Computed values

Compound  Space group  Case  Functional  Density [g/cm³]  Mean distance to the nearest neighbour [Å]  Lattice constant a [Å]  Lattice constant b [Å]  Lattice constant c [Å]  Β of the conventional cell [°]
Sc2TaVAl2As2  Pm  2 + 2 superlattice  PBEsol  6.526  2.583  5.213  3.762  13.64  90.01
W6ReMo  P2/m  2 + 2 superlattice  PBEsol  18.54  2.710  2.722  4.444  20.53  92.53